Within r2SCAN+rVV10, Vac_{S}⁰ in In₄CdAs₄S [R3m] (in the sulfur-rich limit) is found to have a ΔEf of 2.83 eV.
Ni₂MoWP₄ [P-6m2] was studied in DFT-r2SCAN, where its ΔHf equals -0.57 eV per atom.
Within DFT-PBEsol, Zr3Fe [I-42m] is found to have a bulk elastic modulus of 119 GPa.
Cs₃BO₃ [R-3c] was studied in G₀W₀@r2SCAN, where its calculated G₀W₀ gap equals 3.75 eV.
The (001) surface plane of PdCaO₂ [P4/mmm] was studied in r2SCAN+rVV10, where its surface energy equals 1.13 J/m2.
InBiO₃ [R-3] was studied in DFT-HSE06, where its calculated lowest direct bandgap equals 3.57 eV and its calculated Eg^SOC equals 3.16 eV.
The (100) surface plane of BiBa₃LiTe₂ [Cmce] was studied in r2SCAN+rVV10, where its ionisation energy equals 3.14 eV.
Ti₅PtO₁₂ [Pnc2] was studied in r2SCAN+U, where its bulk elastic modulus equals 234 GPa.
Within rev-vdW-DF2, Zn₇Sb₁₆TeF₆₄ [C2/m] is found to have an atomic volume of 15.2 Å3/atom.
FeSbO₄ [P2/c] was studied in r2SCANh, where its largest atom-resolved magnetic moment equals 3.98 μ_B, its μ_0M_s equals 0.00 T and its energy advantage of parallel spin alignment over the best alternative arrangement equals -13 meV per magnetic atom.
YLa₃Te₆ [R3] was studied in r2SCAN+rVV10, where its modulus of rigidity (G) equals 11 GPa and its modulus of elasticity in tension equals 30 GPa.
Within DFT-r2SCAN, BeB₁₀C₄ [C2] is found to have an atomic volume of 7.0 Å3/atom.
Pd₇AgS₈ [P2/m] was studied in DFT-r2SCAN, where its ΔHf equals -0.40 eV per atom.
Within r2SCAN, against HSE06's band edges, Ni_{Ti} in TiAl₂ZnN₄ [Pc] is found to have a donor ionisation energy (EC − ED) of 3.54 eV, an acceptor ionisation energy (EA − EV) of 1.22 eV and an energy depth of the deepest Ni-related level of 1.36 eV.
Within DFT-r2SCAN, V₆Al₄MgLiO₁₆ [R3m] is found to have a bulk elastic modulus of 195 GPa.
Within RPBE, the (0001) surface plane of WPt₃Ta₃Se₆S₈ [P-3] is found to have a C adsorption energy (RPBE) of 4.64 eV, a RPBE adsorption energy of CH₃ of 0.84 eV and a RPBE adsorption energy of C relative to that of CH₃ of 3.80 eV.